formula & space group & system & functional & remark & result & experimental value \\
\hline
Cs2FeGe2O6 & C2221 & - & PBE+U & - & a-axis lattice constant 7.133 Å; unit cell dimension b 10.39 Å; unit-cell edge length c 11.16 Å & - \\
CrMoO6 & - & two-dimensional structure & LDA+U & - & computed E_gap 1.03 eV & - \\
antimony trichloride (SbCl3) & R-3 & at 1 GPa & HSE06@PBE & - & computed E_gap 4.28 eV & - \\
PtSSe & - & sheet, +1% biaxial strain in its plane & MS2 & doubtful & electron affinity 4.81 eV & - \\
Ta2O5 & Pmmn & - & DFT (PBE) & - & conduction-band effective mass 0.48 m_e & - \\
La4CoIn & F-43m & - & DFT (PBE) & - & ΔHf -0.26 eV per atom & - \\
Cu3Fe & Fm-3m & - & DFT (r2SCAN) & - & density of states N(E) averaged over approximately EF ± 0.2 eV 0.521 states/eV per atom; mean Fermi velocity ⟨vF⟩ 5.144 10⁵ m/s; DOS spin polarization near EF -45.71 %; largest local magnetic moment (spin contribution) 3.086 μ_B & - \\
NiAl2 & P-3m1 & +1.5% equibiaxial strain in (0001), other strain components zero & DFT (r2SCAN) & without LO-TO splitting & maximum zone-center phonon frequency (no LO-TO splitting) 358 1/cm & - \\
ordered PbS0.8Se0.2 & I4/mmm & at 1.5 GPa & DFT (r2SCAN) & - & volume per atom 26.4 Å³/atom & - \\
CoRhAl2 & P4/mmm & - & LDA (VWN) & - & magnetization M 0.00 μB/atom & - \\
ordered Ta0.5Nb0.5N & Imm2 & - & PET-OMat-S (machine-learned potential) & - & total energy with respect to the Pmm2-ordered phase -1.405 meV/atom & - \\
wurtzite AlN & P63mc & +1% uniaxial strain along [1-100] & GW (G0W0 from PBE) & - & computed E_gap 5.57 eV & unstrained AlN (wurtzite, P63mc): band gap 6.2 eV (300 K, direct) \\
w-BN & P63mc & -2.4% biaxial strain in the (0001) plane & hybrid DFT (HSE06) & - & computed E_gap 6.44 eV & unstrained BN (hexagonal (h-BN), P63/mmc): band gap 5.8 eV (reflection) \\
Sr2IrNiO6 & I4/m & at 16 GPa & DFT (PBE) & doubtful & a-axis lattice constant 5.361 Å; unit-cell edge length c 7.850 Å; ρ 7.687 g/cm3; mean nearest-neighbour distance 2.042 Å; shortest Ni nearest-neighbour distance 1.935 Å; d_max from Ni to its first coordination shell 1.985 Å & - \\
AlRu & Pm-3m & at the lattice parameters of ZrRu & RPBE & - & density of states N(E) averaged over approximately EF ± 0.2 eV 1.183 states/eV per atom; mean Fermi velocity ⟨vF⟩ 3.968 10⁵ m/s & - \\
ordered Hf0.5Zr0.5C & R-3m & biaxial ε∥ = -2.4%, (0001) plane & DFT (PBEsol) & - & density of states N(E) averaged over approximately EF ± 0.2 eV 0.146 states/eV per atom; strain energy per atom 24.55 meV/atom; average in-plane stress (σxx + σyy)/2 (tensile > 0) -13.56 GPa & - \\
ordered In0.25Ga0.25Al0.5N & Cm & biaxial ε∥ = +1%, (001) plane & DFT (PBEsol) & - & conduction-band effective mass 0.19 m_e & - \\
silica (SiO2) & Pnma & - & DFT (PBEsol) & - & ρ 2.679 g/cm3; mean nearest-neighbour distance 1.654 Å; a-axis lattice constant 5.432 Å; unit cell dimension b 3.532 Å; unit-cell edge length c 7.762 Å; shortest interatomic distance involving Si 1.616 Å & SiO2 (amorphous, fused quartz fiber): density 2.2 g/cm³ \\
Ca6BiSiN2 & Fm-3m & - & DFT (PBEsol) & - & volume per atom 22.0 Å³/atom & - \\
bcc calcium & - & - & DFT (r2SCAN) & - & density of states N(E) averaged over approximately EF ± 0.2 eV 1.460 states/eV per atom; mean Fermi velocity ⟨vF⟩ 4.129 10⁵ m/s; total energy with respect to the I4/mmm structure -0.03 meV/atom & - \\
BiInSb4Te9 & - & sheet, -0.8% biaxial strain in its plane & HSE06@PBE & doubtful & E_vac − E_VBM 5.07 eV & - \\
ordered Ge0.1875Si0.8125 & Pm & - & DFT (PBE) & - & mh* (harmonic average over directions) 0.186 m_e & - \\
orthorhombic La-123 & - & biaxial ε∥ = -1.6%, (001) plane & DFT (PBEsol) & doubtful & density of states N(E) averaged over approximately EF ± 0.4 eV 0.328 states/eV per atom & - \\
Sr4V2AgO9 & Fmm2 & - & PBE+U & - & computed Eg sampled on the k-grid (possibly larger than the full-zone gap, set to 0 when less than 0.1 eV) 0.00 eV & - \\